BaCuSn2 (Cmcm)
functional: r²SCAN
bulk modulus K: 51 GPa

barium nickel palladium phosphide (BaNiPdP4) (I-4m2, No. 119)
functional: SevenNet-l3i5 (machine-learned potential)
bulk modulus K: 100 GPa

C3Ge2InNSi (Pm, No. 6)
functional: PBEsol
v_L (polycrystal): 7.730 km s⁻¹
transverse wave speed c_T in a polycrystalline solid: 4.631 km s⁻¹
Debye temperature Θ_D from the average sound velocity: 662.2 K

barium antimonide (BaSb) (Fm-3m, No. 225)
functional: HSE06
density of electronic states g(E) within roughly 0.2 eV on either side of the Fermi level: 1.307 states/eV per atom
avg. Fermi velocity v_F: 4.604 10⁵ m/s

cesium sodium manganese hydride (Cs2NaMnH6) (P-3m1, No. 164), under biaxial strain of -1.5% in the (0001) plane
functional: B1WC
total magnetic moment per atom: 0.2 μ_B/atom

BaPbPCl (R3m)
functional: r2SCANh
calculated direct gap E_g,dir: 2.041 eV

strontium palladium iron arsenide (SrPdFeAs2) (F222, No. 22), +1.6% axial strain in the [001] direction
functional: LDA
total magnetic moment per atom: 0.0 μ_B/atom

cesium indium antimonide (Cs2InSb) (P2_1/m, No. 11), +1% axial strain in the [010] direction
functional: HSE06
a-axis length: 7.894 angstrom
unit cell dimension b: 4.712 angstrom
length of lattice vector c: 11.37 angstrom
density: 4.149 g/cm3
mean nearest-neighbour distance: 3.436 angstrom
minimum first-shell coordination distance d_min of In: 2.942 angstrom

MnAl12 (Im-3)
functional: SevenNet-l3i5 (machine-learned potential)
cell volume per atom: 16 Å³ per atom

TaNb2MoC4 (Cm), +1.8% shear strain between [100] and [010]
functional: HSE06
density of electronic states g(E) within roughly 0.2 eV on either side of the Fermi level: 0.190 states/eV per atom
E(ε) − E(0): 3.039 meV atom⁻¹
stress in shear: 4.953 GPa

ordered In0.5Al2.5BN4 (P3m1, No. 156)
functional: PET-OMat-S (machine-learned potential)
lowest q = 0 optical phonon frequency ν_opt (minus sign if imaginary): 63.44 cm-1

Pt-Cu-Ga compound Pt3Cu3Ga2 (Pmmm, No. 47)
functional: PET-OMat-S (machine-learned potential)
enthalpy of formation: -0.4 eV/atom

LiBa2AgAs2 (P-6m2)
functional: PBEsol
remark: without LO-TO splitting
highest optical phonon frequency at Γ: 347 cm-1

barium zinc oxide (Ba2ZnO3) (Immm, No. 71), +2% axial strain in the [100] direction
functional: GLLB-SC
electron effective mass m*: 0.49 mₑ

Sc-Zr-Co compound Sc2Zr3Co2 (C2/m, No. 12), under 4.5 GPa
functional: r²SCAN
a-axis length: 10.93 angstrom
unit cell dimension b: 3.281 angstrom
length of lattice vector c: 8.012 angstrom
density: 6.097 g/cm3
mean nearest-neighbour distance: 2.569 angstrom
minimum first-shell coordination distance d_min of Zr: 2.519 angstrom

Fe-Ni compound Fe3Ni (Cmmm, No. 65)
functional: PBEsol
Poisson's ratio (Voigt–Reuss–Hill average): 0.351
v_L (polycrystal): 5.576 km s⁻¹
transverse wave speed c_T in a polycrystalline solid: 2.671 km s⁻¹
Debye temperature Θ_D from the average sound velocity: 403.7 K

zinc nickel bromide (ZnNi2Br6) (P-31m, No. 162), lattice fixed to that of CdNi2Br6
functional: r2SCAN+rVV10
bulk modulus K: 19 GPa

calcium monoselenide (CaSe) (P6_3/mmc, No. 194)
functional: r²SCAN
bulk modulus K: 52 GPa
experimental value: CaSe (Fm-3m): bulk modulus = 52 GPa (298 K, isothermal)

titanium chromium antimonide (Ti6CrSb2) (Amm2, No. 38), under 9 GPa
functional: PBEsol
maximum first-shell Cr–neighbour separation r_max: 2.390 angstrom
ΔV/V: -6.146 %

scandium titanium nitride (ScTiN) (P-6m2, No. 187), under 10 GPa
functional: TPSS
calculated energy gap: 0.0 eV

Mo-Ir-Ru-Ni compound MoIrRu3Ni3 (P-4m2, No. 115)
functional: r²SCAN
remark: without LO-TO splitting
highest optical phonon frequency at Γ: 231 cm-1

Pd-Ag compound Pd4Ag (R-3m, No. 166)
functional: LAK
density of electronic states g(E) within roughly 0.2 eV on either side of the Fermi level: 1.465 states/eV per atom

titanium vanadium molybdenum nitride (TiVMo2N2) (Amm2, No. 38)
functional: SCAN+rVV10
remark: doubtful: it includes the strain energy of another functional's geometry
enthalpy of formation: -0.8 eV/atom

ordered Hf1.5Zr0.5OTe (P3m1, No. 156)
functional: MS-B86bl
enthalpy of formation: -1.2 eV/atom

ordered Zn0.5Cd0.5S0.5Se0.25Te0.25 (C2, No. 5)
functional: GAM
median energy of optical excitations: 4.762 eV

ordered Hf0.25Zr0.75CoPdIn (P-43m, No. 215)
functional: MACE-MPA-0 (machine-learned potential)
lowest q = 0 optical phonon frequency ν_opt (minus sign if imaginary): 55.71 cm-1

Zr3TiC2Pb2 (P3m1)
functional: HSE06
bulk modulus K: 133 GPa

ClHNa2 (P4/mmm, No. 123)
functional: SCAN
cell volume per atom: 19 Å³ per atom

zirconium platinum silicide (ZrPtSi) (P6_3mc, No. 186)
functional: SCAN
density of electronic states g(E) within roughly 0.2 eV on either side of the Fermi level: 0.224 states/eV per atom

zinc nickel sulfide (ZnNi3S4) (P-43m, No. 215)
functional: PBEsol
a-axis length: 5.015 angstrom
density: 4.867 g/cm3
mean nearest-neighbour distance: 2.236 angstrom

Hf2TiSiO8 (Cmm2), -2% biaxial strain in the (001) plane
functional: HSE06
calculated direct gap E_g,dir: 3.840 eV

Mo-Pt-Cu compound MoPt3Cu2 (P4/mmm, No. 123), under biaxial strain of -1% in the (001) plane
functional: r2SCAN-L
remark: doubtful
density of electronic states g(E) within roughly 0.2 eV on either side of the Fermi level: 0.598 states/eV per atom